First-principles data

1. amorphous InGaZnO4, O atom (bonded to 2 In, 1 Ga and 1 Zn; 3.92 Å from the defect) at interstitial H (charge +1; as a hydroxyl; nearest metals In at 2.4 Å, Zn at 2.5 Å, Zn at 2.6 Å, In at 2.6 Å and Ga at 2.7 Å): r²SCAN (remark: such values missed their lab check; a learned potential made the glass) ¹⁷O quadrupole coupling constant (C_Q) -2.51 MHz, EFG asymmetry parameter η 0.69
2. amorphous Ga-Zn oxide (Ga:Zn = 1:5), O atom (bonded to 1 Ga and 2 Zn; 3.53 Å from the defect) at interstitial H (charge -1; as H on metal; nearest metals Zn at 1.6 Å, Zn at 1.8 Å, Zn at 2.6 Å, Ga at 2.9 Å and Zn at 3.2 Å): r²SCAN (remark: such values missed their lab check; a learned potential made the glass; usually not the lowest form at this charge) ¹⁷O quadrupole coupling constant (C_Q) 4.88 MHz, EFG asymmetry parameter η 0.73
3. In-Zn-O in the amorphous phase (In:Zn at. ratio 1:1), O atom (bonded to 3 In and 1 Zn; 3.30 Å from the defect) at an O vacancy (charge 0; the missing O was bonded to 2 In and 2 Zn; nearest metals Zn at 1.6 Å, In at 2.0 Å, Zn at 2.1 Å, In at 2.3 Å and Zn at 3.4 Å): r²SCAN (remark: such values missed their lab check; a learned potential made the glass; it may ionize in a larger cell) ¹⁷O quadrupole coupling constant (C_Q) -1.97 MHz, EFG asymmetry parameter η 0.65
4. amorphous multicomponent oxide with In, Ga and Zn cations in a mole ratio of 3:1:1, O atom (bonded to 3 In and 1 Zn at 1.99 to 2.35 Å), no defects, quench #2: r2SCAN with semicore states (remark: such values missed their lab check; a learned potential made the glass) ¹⁷O quadrupole coupling constant (C_Q) 3.49 MHz